When Cs2SeCl4Br2 [I4/mmm] is calculated with AM05, the relative permittivity ε_r (electronic contribution, averaged over directions) is 3.596, the long-wavelength index of refraction (isotropic average) is 1.896 and the birefringence Δn (n_e − n_o) is 0.104.